Calculations on Sc2 Se2 Te1 (Immm) with r²SCAN+rVV10 yield a volume per atom of 26.6 Å³/atom. Calculations on B2 ScCu with r²SCAN, from the Fermi surface yield an average plasma frequency of 5.60 eV. Calculations on Ga1 Mo1 O4 (I4_1md) with Boltzmann equation in r²SCAN+U (remark: without scattering by spins) yield a ratio of maximum to minimum directional lattice thermal conductivity at 300 K from the Boltzmann transport equation with r2SCAN+U of 1.02, a lowest directional κ_L at 300 K (r²SCAN+U) of 12.1 W m-1 K-1 and a κ_l,avg (300 K, phonon BTE, r2SCAN+U) of 12.16 W m-1 K-1. Calculations on Al2 La2 O7 Ra1 (I4/mmm) with hybrid DFT (HSE06) yield a calculated VBM–CBM gap of 4.25 eV.